compound  symmetry  functional  remark  incompressibility [GPa]  experiment
K3Ag3AsP  R3m  DFT-PBEsol  -  28  -
TiMo₂  Cmcm, #63  DFT-PBEsol  -  217  -
Y₂ScInN₄  Pmmm, #47  DFT-PBEsol  -  177  -
RhPt2Mg3  P4/mmm  DFT-PBEsol  -  133  -
Ga6P3AsSb2  P3m1  DFT-PBEsol  -  67  -
zinc-blende BeS  F-43m  PET-MAD-S 1.6 (machine-learned potential)  -  95  bulk modulus = 105 GPa
Ta₂TiIr  Fm3̄m, #225  rVV10  -  215  -
ordered Hf₀.₇₅Zr₁.₂₅S  Cm, #8  DFT-PBEsol  -  134  -
ordered Al₀.₅Ga₁.₅S₃  P1, #1  DFT-PBEsol  -  34  -
B2 MgY  Pm-3m  PET-OMAD-S (machine-learned potential)  -  41  bulk modulus = 42 GPa (Voigt average from measured stiffnesses)
BaLaSn2O6  Fm-3m  SevenNet-l3i5 (machine-learned potential)  -  139  -
Pd₅AlGe  P4/mmm, #123  DFT-PBEsol  -  180  -
Sr2Mg2HfScPd4  C222  DFT-PBEsol  -  70  -
SrAg2Ga2  I4/mmm  PET-MAD-S 1.6 (machine-learned potential)  doubtful: it relaxed to a cell whose proportions differ from the given one's by over 8%  61  -
ordered In₀.₂Ga₀.₈As  I4̄m2, #119  PET-OMat-S (machine-learned potential)  -  56  -
MgSc₂In  Cmcm, #63  PET-OMAD-S (machine-learned potential)  -  59  -
TiTaAgAl5  P4/mmm  SevenNet-l3i5 (machine-learned potential)  -  120  -
Ba4Zn2Bi3P  Cm  DFT-PBEsol  -  34  -
Ni2In  Fd-3m  SevenNet-l3i5 (machine-learned potential)  -  141  -
In₃Al₂P₄Sb  Imm2, #44  PET-OMat-S (machine-learned potential)  -  60  -
Sr₂AuO₂Cl  R3̄m, #166  DFT-PBEsol  -  54  -
Al₃BN₂P₂  Pm, #6  PET-OMat-S (machine-learned potential)  -  129  -
Rh3P3I5Br  P31m  vdW-DF2  -  30  -
KTlH₂Br₄  I422, #97  DFT-PBEsol  -  16  -